Simulation summary

the reaction IrF6* → IrF5* + F* on Ir(111) was studied in rev-vdW-DF2, where its breaking Ir-F bond distance at the TS equals 2.58 Å, its absolute value of the transition-state imaginary frequency, frozen slab equals 115 cm^-1, its net atomic Bader charges summed over the adsorbate in the transition state equals -1.37 e and its ΔZPE‡ (forward) equals -0.01 eV.
Within rev-vdW-DF2, Al(C<sub>2</sub>H<sub>5</sub>)<sub>2</sub>* + IrF<sub>6</sub>* → Al(C<sub>2</sub>H<sub>5</sub>)<sub>2</sub>F* + IrF<sub>5</sub>* on IrAl(110) (Al/Ir termination) is found to have a breaking Ir-F bond distance at the TS of 2.65 Å, a r(Al···F) of the newly forming bond in the transition structure of 4.24 Å, an absolute value of the transition-state imaginary frequency, frozen slab of 134 cm^-1, a net atomic Bader charges summed over the adsorbate in the transition state of -1.61 e and a ΔZPE‡ (forward) of -0.12 eV.